We ran HSE06 ΔSCF on r²SCAN+rVV10 geometries on a surface Si atom (bonded to H and 3 Si; 0.5 Å below the adsorbate-free surface's top heavy atom) beside intact adsorbed SiH3(NiPr2) on Si(100)-p(2×2) (clean, buckled dimers) (coverage 0.85 per nm²) (remark: its lab check passed, but had no case like this; at best metastable, as a reacted form is lower) and found that its Si 2p3/2 BE (vs. E_vac of the adsorbate-free surface, one-point calibration to experiment) is 104.97 eV and its Si 2p3/2 relative binding energy (substrate line set to zero) is 0.67 eV. When the ligand transfer F* + TiCl4 → Cl* + TiFCl3, which hands Cl to a top Al atom (originally bonded to 5 F) on α-AlF3(11-20) (1.39 nm² cell) is calculated with rev-vdW-DF2//r²SCAN+rVV10 (remark: r2SCAN+rVV10 missed its lab check on barriers; a higher saddle may lie on the way; a ligand has nearly transferred in the adsorbed state; a lower path may exist), the energy barrier from the adsorbed state is 0.43 eV. We ran PBE0-D3(BJ)/SMD//B3LYP-D4 with no outer waters on the aqueous conversion of [Mg(H2O)6]²⁺ (octahedral, singlet) to [Mg(H2O)5]²⁺ (trigonal bipyramidal, singlet) (balanced by liquid water) (remark: not checked against measurements) and found that its standard Gibbs free energy change at 25 °C is 16.6 kJ mol⁻¹. We ran HSE06 ΔSCF on r²SCAN geometries on the O atom (of those within 4 Å) whose 1s level changes most at an O vacancy holding one H (charge +1) in amorphous multicomponent oxide with In, Ga and Zn cations in a mole ratio of 1:4:1 (remark: not checked against measurements; a learned potential made the glass; without the cell's charged background, about 0.2 eV higher per unit of positive charge; some sites include a lasting rearrangement of the glass) and found that its O 1s ⟨ΔEb⟩ over 6 sites (zero at the mean O binding energy of the film without defects) is 0.43 eV, its shift in O 1s core-electron binding energy (ΔCEBE) from the O average of the film without defects, minimum of 6 sites is -0.29 eV and its highest O 1s core-level shift among 6 sites, relative to the mean O 1s binding energy of the defect-free film is 1.04 eV. We ran PBEsol ΔSCF on r²SCAN+rVV10 geometries on a C atom (in C6H18HfN3; bonded to 3 H and N; C-N 1.45 Å; one of 5 alike) of the adsorbed product of the step Hf(NMe2)4 → Hf(NMe2)3* + NMe2* on bare (0001)-oriented ruthenium surface (coverage 0.99 per nm²) (remark: its lab check passed, but had no case like this; the product may have lower forms; the hole is probably overscreened in this small cell; a charge-transfer final state, so the main line may lie higher) and found that its C 1s binding energy (referenced to the Fermi level, calibrated to one measured line) is 286.28 eV. We ran r²SCAN ΔSCF on r²SCAN+rVV10 geometries on a surface Ni atom (bonded to 4 Si, and to Mg of the adsorbate; level with the adsorbate-free surface's top heavy atom) beside reacted MgCp2 (split into C5H5Mg (on Ni) and C5H5 (on Ni and Si)) on pristine (010) facet of Pnma NiSi (smallest lattice constant b) (coverage 0.89 per nm²) (remark: its lab check passed, but had no case like this; the thin slab distorts; the surface is metastable, as it has a lower form; other products may be lower) and found that its Ni 2p3/2 relative binding energy (substrate line set to zero) is -0.65 eV, its ΔBE_initial(Ni 2p3/2) vs. substrate peak is -0.73 eV and its relaxation contribution to the Ni 2p3/2 chemical shift with respect to the substrate peak is 0.08 eV. When the reaction SiI2OCH(CH3)2* → SiIOCH(CH3)2* + I* on Si-terminated C54-TiSi2(111) is calculated with harmonic transition-state theory on optB88-vdW//rev-vdW-DF2 (remark: the same calculation in rev-vdW-DF2 missed its lab check on barriers), the log10(kf/s⁻¹) at 200 °C is 11.3, the log10(kf/s⁻¹) at 300 °C is 11.6, the log10(kf/s⁻¹) at 400 °C is 11.8 and the log10 of the reverse reaction rate per site in s⁻¹ at unit coverages and 300 °C is 11.0. We ran r2SCAN meta-GGA on copper diffusing by the vacancy mechanism in tetragonal TiAl3 (#139) (on Al's site, paired with a vacancy of Al) (remark: not checked against measurements; the host rearranges differently round the pair and the lone vacancy) and found that its solute–vacancy binding energy (positive = attractive) is 0.24 eV. We ran rev-vdW-DF2 on CH3CCH adsorbed on Al-terminated θ-CuAl2(001) and found that its adsorption zero-point energy difference, adsorbed minus free state is 0.04 eV, its net QTAIM charge on the adsorbate is -1.68 e, its ΔWF on adsorption, 1.46 nm² per adsorbate is -0.23 eV and its upper end of the adsorbate's harmonic vibrational spectrum is 2977 cm-1. We ran r²SCAN+rVV10 on the reaction Cl* + H* → HCl(g) (recombinative desorption) at neighbouring atoms of two dimers in one row (Si-Cl and C-H) on Si(001)-(2×1), bare except at the reaction site (2.36 nm² cell) (remark: not checked against measurements; a state with two lone dangling bonds may have a lower, spin-polarized form; other bonds change too; the surface rearranged as it relaxed) and found that its energy change of reaction, final state = separated products is 2.87 eV, its E_rxn, adsorbed final state, no desorption is 2.58 eV and its E_des of the gaseous product is 0.29 eV. We ran TASK on r²SCAN geometries on SnO2 (P42/mnm) heavily doped with W to 1.7×10²¹ cm⁻³ (6.25% substitution of Sn) (periodic array of neutral dopants, at the undoped r2SCAN lattice, no spin-orbit coupling) (remark: the same calculation in HSE06 missed its lab check; dopant states pin the Fermi level, so the carrier count is an estimate) and found that its Drude effective mass in the c direction of the dopant-free host with the same number of electrons in rigid bands is 0.299 m₀ and its free-carrier optical mass for light polarized perpendicular to c (rigid-band host, equal electron concentration) is 0.363 m₀. When Ni_6 cluster on the bare (0001) surface of θ-TaN with Ta as the outermost layer (unreacted with the surface) is calculated with RPBE (remark: the same calculation in r2SCAN+rVV10 missed its lab check), the energy of the heaped or upright form less the flat-lying form is 1.83 eV. When O-vacancy defect in an a-In-Zn-O film composition of In:Zn = 1:2 (atomic) (mean over sites) is calculated with DD-PBE0 (remark: a learned potential made the glass; may be too deep; leaves out levels buried in the valence band, so may be too shallow; some of its traps are shallow in r2SCAN, and may ionise in a larger cell), the occupied defect Kohn–Sham eigenvalue relative to the CBM, charge 0 is -1.64 eV. When carbon in an interstitial position (C_i) in alpha-Al2O3 (#167) (net spin 0 μB at charge +2 and 1 μB at charge +1, in a metastable form at charge +2) is calculated with DD-r²SCAN (remark: the same atoms are lower as another defect; one charge is never the lowest (negative U)), the (+2/+1) level relative to the valence band maximum is 4.99 eV and the (+2/+1) level's depth below the conduction band minimum is 5.16 eV. When the reaction SiH3SiH2* → SiH3* + SiH2* on Si-terminated ZrSi2(021) (axes c < a < b) is calculated with harmonic transition-state theory on rev-vdW-DF2 (remark: this method missed its lab check on barriers), the log10(kf/s⁻¹) at 200 °C is 7.9, the log10(kf/s⁻¹) at 300 °C is 8.7, the log10(kf/s⁻¹) at 400 °C is 9.3 and the log10 of the reverse reaction rate per site in s⁻¹ at unit coverages and 300 °C is 2.5. When a free-standing 1.24 nm thick (111) film of NiSi2 (Fm-3m) (12 atomic layers, both faces Si-terminated and cut 0.78 Å above the next Ni layer, with 8 Cl atoms/nm² adsorbed in an ordered layer on the top face, 300 K, current along [1-21]) is calculated with RPBE on rescaled r²SCAN geometries (remark: not checked against measurements), the conductance per unit width in the ballistic limit is 7.38 G₀/nm, the ballistic conductance per unit cross-sectional area is 0.452 ×10¹⁵ S/m², the ballistic conductance per area normalized to the bulk value is 0.728, the bulk-normalized conductivity (CRTA, same τ as bulk) is 0.631 and the ballistic conductance ratio G/G_clean (same crystallographic direction) is 0.819.